Simulation summary

r²SCAN predicts that Ca3Co3B4O12 in R3 has a maximum atom-resolved spin moment of 2.650 μ_B.
MACE-MPA-0 (machine-learned potential) predicts that Mg3CuZn2O6 in Cm has a lowest ω_opt(Γ) (< 0 if imaginary) of 79.03 cm⁻¹.
GGA-PBE predicts that ordered Rb0.5K0.5LaTe2 in C2/m (under uniaxial strain of +1.5% in the [001] direction, other dimensions fixed) has a mean NN distance of 3.361 Å, a shortest K nearest-neighbour distance of 3.645 Å and a longest K–X distance (X = first-shell neighbor) of 3.697 Å.
MACE-MPA-0 (machine-learned potential) gives Pd2Ge in P6_3/mmc (pressure: 4.5 GPa) an average volume per atom of 14.9 Å³/atom.
vdW-DF-cx gives ordered TiSi0.625Ge0.375 in P2/m (+3% strain applied along the [001] axis) a N(E) within ~0.4 eV of EF of 0.559 states/eV per atom.
LDA (VWN) gives a 2D form of LaYGeI2 (+0.75% in-plane biaxial strain) a calculated bandgap of 0.36 eV.
PET-OMat-S+D3(BJ) (machine-learned potential) predicts that LiSrTiH6 in F-43m (-1% uniaxial strain along [111]) has an average volume per atom of 12.0 Å³/atom.
PET-OMAD-S (machine-learned potential) predicts that In2Ga3AlP6 in Cm (-3% uniaxial strain along [010]) has a ΔE vs. the undeformed cell of 6.675 meV/atom and a σ (uniaxial, tension positive) of -3.289 GPa.
GGA-PBE gives perovskite-type Mn4C in Pm-3m (in the unit cell of Mn4N) (remark: doubtful) a magnetic moment per atom of 0.03 μ_B/atom.
r2SCAN0 gives NaV2O5 in Cmcm a magnetic moment per atom of 0.12 μ_B/atom.
GGA-PBE gives ordered Ge0.5Si0.5O2 in Immm (remark: doubtful: it includes the strain energy of another functional's geometry) a heat of formation of -2.09 eV atom⁻¹.
LAK gives Ba3Zr2S7 in I4/mmm (remark: doubtful: it includes the strain energy of another functional's geometry) a heat of formation of -2.18 eV atom⁻¹.